With LAK on r2SCAN geometries, we obtain for an H atom (of a hydroxyl; nearest O at 0.981 and 1.74 Å; its O has Zn at 1.97 Å (which has 4 O), In at 2.19 Å (5 O), In at 2.43 Å (4 O)) at interstitial H (charge -1; as a hydroxyl; nearest metals Zn at 2.4 Å, In at 2.5 Å, In at 2.5 Å, In at 2.6 Å and Ga at 2.9 Å) in amorphous InGaZnO4 of low density (5.53 g/cm³) (remark: such values missed their lab check, which had only other elements; a learned potential made the glass; it may ionize in a larger cell; metals trap two of the electrons, and in HSE06 such forms are almost never as stable as charge +1) a C_Q(²H) of 0.240 MHz and an EFG asymmetry parameter η of 0.09.